r²SCAN run on BaSrHfZrO6 (F-43m, cubic) finished: ΔE(VB1–VB2) = 0.00 eV